| crystal | space group | functional | shear modulus μ [GPa] | E [GPa] | lab value |
|---|---|---|---|---|---|
| triclinic K5Tl(CN2)3 | P1 | DFT (r2SCAN) | 12 | 31 | - |
| Pd5AuSn2 | P4/mmm | DFT-PBEsol | 54 | 147 | - |
| monoclinic ZnBeScAlO5 | Pc | DFT (r2SCAN) | 89 | 232 | - |
| hexagonal WRe2C2 | P6_3/mmc | DFT (r2SCAN) | 282 | 690 | - |
| tetragonal SrLaSc3RuSn2 | P4/mmm | DFT (r2SCAN) | 38 | 95 | - |
| Sc2B3C | Fmmm | DFT (r2SCAN) | 220 | 492 | - |
| Cd2TeSe | P-4m2 | r2SCAN+rVV10 | 14 | 38 | - |
| Zr2Se | Pnnm | DFT (r2SCAN) | 60 | 155 | - |
| Y3Pa3Ge2Si9 | Imm2 | DFT (r2SCAN) | 48 | 126 | - |
| hexagonal WMo6Be6B8 | P6_3/m | DFT (r2SCAN) | 215 | 510 | - |
| NaLa(CN2)2 | I422 | DFT (r2SCAN) | 38 | 100 | - |
| orthorhombic Li2Cu2SiTe3Se | Pnma | DFT (r2SCAN) | 20 | 51 | - |
| cubic Cu6WSiSe8 | F-43m | r2SCAN+rVV10 | 23 | 60 | - |
| orthorhombic Zn3(BO3)2 | Pnnm | DFT (r2SCAN) | 56 | 150 | - |
| FeCr2O4 | I41/amd | r2SCAN+U | 71 | 190 | FeCr2O4 (chromite, spinel, Fd-3m): shear modulus = 104.9 GPa (single crystal, 298 K) |
| monoclinic Al4SbSiTe3 | C2/m | r2SCAN+D4 | 17 | 42 | - |